{"formula": "Ca7Ge6", "sg": "Pnma", "xc": "r2SCAN", "density [g/cm³]": 3.57, "decomposition energy ΔEd (compound minus competing phases) [meV/atom]": 14, "atomization energy per atom [eV atom⁻¹]": 3.65, "DOS(EF) [per eV per atom]": 0.42}
{"formula": "Cl4MnTl2", "sg": "P2_1/m", "xc": "r2SCAN+rVV10", "density [g/cm³]": 5.04, "decomposition energy ΔEd (compound minus competing phases) [meV/atom]": 47, "atomization energy per atom [eV atom⁻¹]": 3.30}